First-principles data

## InAlO3 (R-3, rhombohedral)
r2SCAN results
average In Bader charge: 1.95 e
average Al Bader charge: 2.59 e
average O Bader charge: -1.51 e

## ScMn6AlGe5 (P-6m2, hexagonal)
r2SCAN results
average Sc Bader charge: 1.56 e
average Mn Bader charge: 0.13 e
average Al Bader charge: 1.02 e
average Ge Bader charge: -0.68 e

## LaPdPt2Al2 (P-3m1, trigonal)
r2SCAN results
average La Bader charge: 1.66 e
average Pd Bader charge: -0.80 e
average Pt Bader charge: -2.36 e
average Al Bader charge: 1.93 e

## Mg14MnBi (Amm2, orthorhombic)
r2SCAN results
average Mn Bader charge: -2.88 e
average Bi Bader charge: -2.23 e

## Mn5TiO12 (C2/m, monoclinic)
r²SCAN+U+rVV10 results
average Mn Bader charge: 1.99 e
average Ti Bader charge: 2.37 e
average O Bader charge: -1.03 e

## Ba7Pt(BO3)6 (R-3, rhombohedral)
r2SCAN results
average Ba Bader charge: 1.63 e
average Pt Bader charge: 1.63 e
average B Bader charge: 2.39 e
average O Bader charge: -1.52 e

## Hf2IrPt (Cmcm, orthorhombic)
r2SCAN results
average Hf Bader charge: 1.82 e
average Ir Bader charge: -2.07 e
average Pt Bader charge: -1.57 e

## SrEuZnTe3 (Cmcm, orthorhombic)
r²SCAN+rVV10 results
average Sr Bader charge: 1.50 e
average Eu Bader charge: 1.39 e
average Zn Bader charge: 0.49 e
average Te Bader charge: -1.13 e

## Zr6Sb2N (C2/m, monoclinic)
r2SCAN results
average Zr Bader charge: 0.93 e
average Sb Bader charge: -1.83 e
average N Bader charge: -1.94 e

## SrNi3Cu9 (C2/m)
r2SCAN results
average Sr Bader charge: 1.34 e
average Ni Bader charge: -0.24 e
average Cu Bader charge: -0.07 e

## YbIF (P-62m)
r²SCAN+rVV10 results
average Yb Bader charge: 1.59 e
average I Bader charge: -0.76 e
average F Bader charge: -0.84 e

## RbTl2GaF6 (P21/c, monoclinic)
r2SCAN results
average Rb Bader charge: 0.90 e
average Tl Bader charge: 0.87 e
average Ga Bader charge: 2.18 e
average F Bader charge: -0.81 e